the third transition state in the aqueous cleavage of the Si-O bond of Si(OH)2-O in the ring Si(OH)2O(SiH2O)4 (a cluster model of SiO2) by H3PO4, 3 further explicit waters, etchant at 1 mol/L, associative path; at this point: Si-O breaks by ωB97M-V/SMD//B3LYP-D4 -> Wiberg bond index (WBI) for the Si-O bond to the departing group 0.21, central Si atomic charge (IAO) 1.90 e, partial charge on the leaving oxygen from intrinsic atomic orbital analysis -0.86 e
third intermediate in the aqueous cleavage of the Si-O bond of Si(OSiH3)2(OH)-OSiH3 (a cluster model of SiO2) by water (helped by H2PO4⁻), 3 further explicit waters, etchant at 1 mol/L, associative path; at this point: adduct by ωB97M-V/SMD//B3LYP-D4 -> Wiberg bond index (WBI) for the Si-O bond to the departing group 0.33, central Si atomic charge (IAO) 1.86 e, partial charge on the leaving oxygen from intrinsic atomic orbital analysis -0.85 e
third transition state (TS3) in the mechanism by which H3PO4 breaks the Si–O bond of Si(OSiH3)F2-OSiH3 (a cluster representing SiO2) in water, 3 further explicit waters, etchant at 1 mol/L, associative path; at this point: Si-O breaks by ωB97M-V/SMD//B3LYP-D4 -> Wiberg bond index (WBI) for the Si-O bond to the departing group 0.21, central Si atomic charge (IAO) 2.02 e, partial charge on the leaving oxygen from intrinsic atomic orbital analysis -0.86 e
TS1 structure on the aqueous-phase pathway for Si–O scission of Si(OH)F2-OSiH3 (a molecular model of SiO2) by the NH2O⁻ anion, 3 further explicit waters, etchant at 1 mol/L, associative path; at this point: Si-O forms and 2 H transfers by ωB97M-V/SMD//B3LYP-D4 -> Wiberg bond index (WBI) for the Si-O bond to the departing group 0.66, central Si atomic charge (IAO) 1.92 e, partial charge on the leaving oxygen from intrinsic atomic orbital analysis -1.03 e, Wiberg bond index (WBI) for the incipient Si–O bond 0.36
the third intermediate in the aqueous cleavage of the Si-O bond of Si(OH)2-O in the ring Si(OH)2O(Si(OH)2O)3 (a cluster model of SiO2) by water, 3 further explicit waters, in pure water, associative path; at this point: adduct by ωB97M-V/SMD//B3LYP-D4 -> Wiberg bond index (WBI) for the Si-O bond to the departing group 0.30, central Si atomic charge (IAO) 1.89 e, partial charge on the leaving oxygen from intrinsic atomic orbital analysis -0.85 e
third transition state in the aqueous cleavage of the Si-O bond of Si(OH)3-OAl(OH)3⁻ (a cluster model of a silicate of Al) by OH⁻, 3 further explicit waters, etchant at 1 mol/L, associative path; at this point: Si-O breaks by ωB97M-V/SMD//B3LYP-D4 (remark: continuum solvation is poor at so high a charge) -> Wiberg bond index (WBI) for the Si-O bond to the departing group 0.24, central Si atomic charge (IAO) 1.88 e, partial charge on the leaving oxygen from intrinsic atomic orbital analysis -0.94 e
the intermediate in the aqueous cleavage of the Si-O bond of Si(CH3)(OH)2-OSiH3 (a cluster model of a low-k organosilicate) by NH3, 3 further explicit waters, etchant at 1 mol/L, associative path; at this point: adduct by ωB97M-V/SMD//B3LYP-D4 -> Wiberg bond index (WBI) for the Si-O bond to the departing group 0.56, central Si atomic charge (IAO) 1.75 e, partial charge on the leaving oxygen from intrinsic atomic orbital analysis -1.02 e, Si-N WBO (newly formed bond) 0.39
first transition state in the aqueous cleavage of the Si-O bond of Si(OH)-O at a corner of the prism Si6O9, on the edge between its two triangles, whose other corners bear H (a cluster model of SiO2) by OH⁻, 3 further explicit waters, etchant at 1 mol/L, associative path; at this point: Si-O forms and H transfer by ωB97M-V/SMD//B3LYP-D4 -> Wiberg bond index (WBI) for the Si-O bond to the departing group 0.68, central Si atomic charge (IAO) 1.91 e, partial charge on the leaving oxygen from intrinsic atomic orbital analysis -1.00 e, Wiberg bond index (WBI) for the incipient Si–O bond 0.16
the second transition state in the aqueous cleavage of the Si-O bond of Si(OH)3-OGe(OH)3 (a cluster model of SiGe's oxide) by water, 3 further explicit waters, in pure water, associative path; at this point: 2 H transfers by ωB97M-V/SMD//B3LYP-D4 -> Wiberg bond index (WBI) for the Si-O bond to the departing group 0.64, central Si atomic charge (IAO) 1.86 e, partial charge on the leaving oxygen from intrinsic atomic orbital analysis -0.98 e
Si(CH3)(OH)2-OSi(OH)3 in an aqueous medium, bond at the dash intact, prior to any attack by ωB97M-V/SMD//B3LYP-D4 -> Wiberg bond index (WBI) for the Si-O bond to the departing group 0.70, central Si atomic charge (IAO) 1.86 e, partial charge on the leaving oxygen from intrinsic atomic orbital analysis -1.02 e, HOMO eigenvalue -11.260 eV, E(LUMO) (may correspond to a diffuse state) 0.559 eV
the first transition state in the aqueous cleavage of the Si-O bond of Si(OSiH3)2F-OSiH3 (a cluster model of SiO2) by HF with H3O⁺, 3 further explicit waters, etchant at 1 mol/L, its parts already together, associative path; at this point: Si-F forms and H transfer by ωB97M-V/SMD//B3LYP-D4 -> Wiberg bond index (WBI) for the Si-O bond to the departing group 0.75, central Si atomic charge (IAO) 1.95 e, partial charge on the leaving oxygen from intrinsic atomic orbital analysis -1.00 e, Wiberg bond index (WBI) for the incipient Si–F bond 0.22
third transition state (TS3) in the mechanism by which NH3 breaks the Si–O bond of Si(OSiH3)(OH)2-OSiH3 (a cluster representing SiO2) in water, 3 further explicit waters, etchant at 1 mol/L, associative path; at this point: 3 H transfers by ωB97M-V/SMD//B3LYP-D4 -> Wiberg bond index (WBI) for the Si-O bond to the departing group 0.48, central Si atomic charge (IAO) 1.79 e, partial charge on the leaving oxygen from intrinsic atomic orbital analysis -0.98 e
the third transition state in the aqueous cleavage of the Si-O bond of SiF3-OSi(OSiH3)3 (a cluster model of SiO2) by acid hydrolysis with H3O⁺, 3 further explicit waters, etchant at 1 mol/L, associative path; at this point: H transfer by ωB97M-V/SMD//B3LYP-D4 -> Wiberg bond index (WBI) for the Si-O bond to the departing group 0.44, central Si atomic charge (IAO) 2.04 e, partial charge on the leaving oxygen from intrinsic atomic orbital analysis -0.88 e
second intermediate in the aqueous cleavage of the Si-O bond of SiF3-OSO2OH (a cluster model of SiO2 in sulfuric acid) by OH⁻, 3 further explicit waters, etchant at 1 mol/L, associative path; at this point: adduct by ωB97M-V/SMD//B3LYP-D4 -> Wiberg bond index (WBI) for the Si-O bond to the departing group 0.52, central Si atomic charge (IAO) 2.02 e, partial charge on the leaving oxygen from intrinsic atomic orbital analysis -0.96 e
first intermediate in the aqueous cleavage of the Si-O bond of Si(OSiH3)2F-OSiH3 (a cluster model of SiO2) by water (helped by F⁻), 3 further explicit waters, etchant at 1 mol/L, associative path; at this point: adduct by ωB97M-V/SMD//B3LYP-D4 -> Wiberg bond index (WBI) for the Si-O bond to the departing group 0.70, central Si atomic charge (IAO) 1.90 e, partial charge on the leaving oxygen from intrinsic atomic orbital analysis -1.02 e
second intermediate in the aqueous cleavage of the Si-O bond of Si(OH)2F-OH by HF2⁻, 3 further explicit waters, etchant at 1 mol/L, associative path; at this point: adduct by ωB97M-V/SMD//B3LYP-D4 -> Wiberg bond index (WBI) for the Si-O bond to the departing group 0.41, central Si atomic charge (IAO) 1.97 e, partial charge on the leaving oxygen from intrinsic atomic orbital analysis -0.73 e
intermediate in the aqueous cleavage of the Si-O bond of Si(OH)3-OHf(OH)3 (a cluster model of a silicate of Hf) by F⁻, 3 further explicit waters, etchant at 1 mol/L, associative path; at this point: adduct by ωB97M-V/SMD//B3LYP-D4 -> Wiberg bond index (WBI) for the Si-O bond to the departing group 0.46, central Si atomic charge (IAO) 1.91 e, partial charge on the leaving oxygen from intrinsic atomic orbital analysis -0.83 e, Si-F WBO (newly formed bond) 0.49
second transition state in the aqueous cleavage of the Si-O bond of SiH3-OSiH3 (a cluster model of hydrogen silsesquioxane) by OH⁻, 3 further explicit waters, etchant at 1 mol/L, associative path; at this point: Si-O breaks by ωB97M-V/SMD//B3LYP-D4 -> Wiberg bond index (WBI) for the Si-O bond to the departing group 0.23, central Si atomic charge (IAO) 1.03 e, partial charge on the leaving oxygen from intrinsic atomic orbital analysis -1.03 e
the second intermediate in the aqueous cleavage of the Si-O bond of SiF3-OSi(OH)3 (a cluster model of SiO2) by water (helped by NH4⁺), 3 further explicit waters, etchant at 1 mol/L, associative path; at this point: adduct by ωB97M-V/SMD//B3LYP-D4 -> Wiberg bond index (WBI) for the Si-O bond to the departing group 0.66, central Si atomic charge (IAO) 2.01 e, partial charge on the leaving oxygen from intrinsic atomic orbital analysis -1.02 e
third transition state in the aqueous cleavage of the Si-O bond of Si(OH)3-OGe(OH)3 (a cluster model of SiGe's oxide) by water (helped by H3PO4), 3 further explicit waters, etchant at 1 mol/L, associative path; at this point: H transfer by ωB97M-V/SMD//B3LYP-D4 -> Wiberg bond index (WBI) for the Si-O bond to the departing group 0.43, central Si atomic charge (IAO) 1.88 e, partial charge on the leaving oxygen from intrinsic atomic orbital analysis -0.88 e
first transition state in the aqueous cleavage of the Si-O bond of Si(CH3)2(OH)-OH (a cluster model of a low-k organosilicate) by F⁻, 3 further explicit waters, etchant at 1 mol/L, associative path; at this point: Si-F forms by ωB97M-V/SMD//B3LYP-D4 -> Wiberg bond index (WBI) for the Si-O bond to the departing group 0.69, central Si atomic charge (IAO) 1.69 e, partial charge on the leaving oxygen from intrinsic atomic orbital analysis -0.88 e, Wiberg bond index (WBI) for the incipient Si–F bond 0.19
second intermediate in the aqueous cleavage of the Si-O bond of SiH-O at a corner of the cage Si4O6, whose other corners bear H (a cluster model of hydrogen silsesquioxane) by OH⁻, 3 further explicit waters, etchant at 1 mol/L, associative path; at this point: adduct by ωB97M-V/SMD//B3LYP-D4 -> Wiberg bond index (WBI) for the Si-O bond to the departing group 0.46, central Si atomic charge (IAO) 1.58 e, partial charge on the leaving oxygen from intrinsic atomic orbital analysis -1.03 e
first intermediate in the aqueous cleavage of the Si-O bond of Si(OH)3-OSi(OH)3 (a cluster model of SiO2) by H2O2 (keeping its O-O bond), 3 further explicit waters, etchant at 1 mol/L, associative path; at this point: adduct by ωB97M-V/SMD//B3LYP-D4 -> Wiberg bond index (WBI) for the Si-O bond to the departing group 0.65, central Si atomic charge (IAO) 1.87 e, partial charge on the leaving oxygen from intrinsic atomic orbital analysis -1.03 e
the second intermediate in the aqueous cleavage of the Si-O bond of Si(OSiH3)2F-OSiH3 (a cluster model of SiO2) by H3PO4, 3 further explicit waters, etchant at 1 mol/L, associative path; at this point: adduct by ωB97M-V/SMD//B3LYP-D4 -> Wiberg bond index (WBI) for the Si-O bond to the departing group 0.36, central Si atomic charge (IAO) 1.93 e, partial charge on the leaving oxygen from intrinsic atomic orbital analysis -0.85 e